First-principles data

HSE06 on r2SCAN geometries run on GaN (P63mc) with Ca on 6.25% of the Ga sites (2.7×10²¹ cm⁻³), periodic array of neutral dopants, at the undoped r2SCAN lattice, no spin-orbit coupling (remark: not checked against measurements; the valence band edge is ill-defined) finished: theoretical mean energy of the lowest minority-spin impurity band in the gap (above the valence band edge) = 0.48 eV, theoretical bottom of the lowest minority-spin impurity band in the gap (above the valence band edge) = 0.41 eV, theoretical top of the lowest minority-spin impurity band in the gap (above the valence band edge) = 0.82 eV, filling of the lowest minority-spin impurity band in the gap = 92 %, share on Ca of the lowest minority-spin impurity band in the gap = 10 %, share on Ca's neighbors of the lowest minority-spin impurity band in the gap = 71 %